Calculations on the gas-phase ligand-exchange reaction MoO2I2 + SiH2Cl2 → MoO2ClI + SiH2ClI with PBE0-D3(BJ)//ωB97X-D3(BJ) (remark: not checked against measurements) yield an activation enthalpy ΔH‡ at 298 K for the singlet pathway from isolated reactants of 95.6 kJ/mol. Calculations on interstitial C at the (113) twin boundary in C54 TiSi2 (one solute atom per 0.72 nm², with a the shortest axis and c the longest) with PBEsol (remark: not checked against measurements; the fracture surfaces are metastable) yield a change in ideal work of separation per segregant atom, Rice-Wang thermodynamic model, segregant at its most favourable site on either fracture surface (negative if embrittling) of -0.28 eV. With r²SCAN, we obtain for the Σ11 (332)[1-10] symmetric tilt grain boundary in CsCl-type NiAl a shortest Al-Al contact of 2.80 angstrom, a minimum Al-Ni distance of 2.35 angstrom and a shortest Ni-Ni contact of 2.45 angstrom. Calculations on wurtzite Al0.75Sc0.25N with Si on 6.25% of the cation sites and compensating vacancies on 2.08% of the cation sites ((0001) film at 0% biaxial strain, one quasi-random Al32Sc12Si3N48 cell) with r²SCAN+rVV10 (remark: this method missed its lab check) yield an ordinary component of the high-frequency dielectric tensor, E ⊥ c of 4.80 and an optical dielectric constant along the c-axis of 5.02.